Q: What does r2SCAN+rVV10 with HSE06 band edges give for a film of BeSe(110) [F-43m] on BeSiN2(010) [Pna21]?
A: The ΔEv (BeSe relative to BeSiN2) is 1.72 eV and the ΔEc (BeSe relative to BeSiN2) is -1.45 eV.

Q: What does r2SCAN give for orthorhombic Ca2Hg (space group Pnma, No. 62)?
A: The rigidity modulus is 13 GPa and the elastic modulus (E) is 34 GPa.

Task: estimate the r2SCAN+rVV10 result for an Al2O3(100) [C2/m]/InGaAs2(001) [P-4m2] [zincblende (100)] junction.
Answer: work of separation 0.520 J/m², shortest distance across the interface 2.09 Å and interface dipole -0.793 eV

Q: What does r2SCAN+rVV10 with HSE06 band edges give for a film of BaPdS2(110) [Cmcm] on CaMg2Sb2(0001) [P-3m1]?
A: The ΔEv (BaPdS2 relative to CaMg2Sb2) is -1.05 eV and the ΔEc (BaPdS2 relative to CaMg2Sb2) is -1.03 eV.

Experiment gives the interface of InP with GaAs a conduction band offset of 0.43 eV (in size).
Q: What does r2SCAN+rVV10 with HSE06 band edges give for F-43m InP(110) on F-43m GaAs(110)?
A: The ΔEv (InP relative to GaAs) is -0.382 eV and the ΔEc (InP relative to GaAs) is -0.306 eV.

Q: What does r2SCAN+rVV10 give for a Nb4AlC3(0001) [P63/mmc]/ZnS(110) [F-43m] junction (remark: this method failed a lab check: work of separation)?
A: The work of separation is 2.31 J/m².

Q: What does r2SCAN+rVV10 give for orthorhombic Ca3AlAs3 (space group Pnma, No. 62)?
A: The compression modulus is 52 GPa.

Q: What does r2SCAN+rVV10 give for a La(0001) [P63/mmc]/ZrO2(110) [P21/c] junction?
A: The shortest distance across the interface is 2.36 Å and the interface dipole is 1.22 eV.

Q: What does r2SCAN give for the (201) facet of cubic Cu4Al (space group P213, No. 198)?
A: The E_surf is 1.72 J/m².

Q: What does r2SCAN+rVV10 give for Fm-3m TiN(100) on P21/c Ba3As14(001)?
A: The shortest distance across the interface is 2.63 Å and the interface dipole is -2.34 eV.

Task: estimate the r2SCAN+rVV10 with HSE06 band edges result for ZrB2(10-11) [P6/mmm] on top of Th3P4(110) [I-43d] (remark: this method failed a lab check: a barrier's change between two metals on one substrate).
Answer: electron barrier height -0.250 eV and hole barrier height 0.797 eV

Task: estimate the r2SCAN+rVV10 result for an Ag(111) [Fm-3m]/Pd(111) [Fm-3m] junction.
Answer: work of separation 2.98 J/m², shortest distance across the interface 2.62 Å and junction contact potential -0.812 eV